Calculated properties

RuIr3 (111) in Pm-3m, No. 221, t_film = 4.4 Å
functional: PBEsol
electron work function: 5.42 eV